First-principles data

compound  symmetry  theory  result
Pd2AgSi4  R-3m  r2SCAN  mean Bader atomic volume of palladium 18.5 Å³; mean Bader atomic volume of silver 19.6 Å³; mean Bader atomic volume of silicon 15.0 Å³
La₂RhIr₃  R3̄m  r2SCAN  mean Bader atomic volume of lanthanum 18.8 Å³; mean Bader atomic volume of rhodium 17.4 Å³; mean Bader atomic volume of iridium 19.6 Å³
InTe  P4/m  r2SCAN+rVV10  mean Bader atomic volume of indium 26.3 Å³; mean Bader atomic volume of tellurium 44.5 Å³
Rb₅Te₂Cl₂  Cmce  r2SCAN+rVV10  mean Bader atomic volume of rubidium 30.0 Å³; mean Bader atomic volume of tellurium 55.6 Å³; mean Bader atomic volume of chlorine 42.4 Å³
YInS₃  P2₁/m  r2SCAN+rVV10  mean Bader atomic volume of yttrium 14.7 Å³; mean Bader atomic volume of indium 17.7 Å³; mean Bader atomic volume of sulfur 33.4 Å³
K₂HgSe₂  C2/m  r2SCAN+rVV10  mean Bader atomic volume of potassium 23.0 Å³; mean Bader atomic volume of mercury 38.6 Å³; mean Bader atomic volume of selenium 45.3 Å³
RbSeO₂Cl  P2₁/m  r2SCAN  mean Bader atomic volume of rubidium 27.8 Å³; mean Bader atomic volume of selenium 17.9 Å³; mean Bader atomic volume of chlorine 32.1 Å³; mean Bader atomic volume of oxygen 19.7 Å³
Zr₁₂PtIn₃  P4/mmm  r2SCAN  mean Bader atomic volume of zirconium 19.4 Å³; mean Bader atomic volume of platinum 30.1 Å³; mean Bader atomic volume of indium 28.4 Å³